crystal; space group; system; theory; remark; As–Si bond-stretching stiffness for each of the 2 Si atoms closest to As [eV/Å²]; spring constant for stretching between arsenic and the 3rd closest silicon atom [eV/Å²]; As–Si stretching force constant for the 4th nearest Si atom [eV/Å²]
4H-SiC; P63mc; interstitial As, 4H polytype, neutral, 1 unpaired electron; DFT-PBEsol; "from a small supercell, whose images affect the defect strongly; rough, as a distortion around the defect is nearly unstable"; 15.0; 14.6; 13.8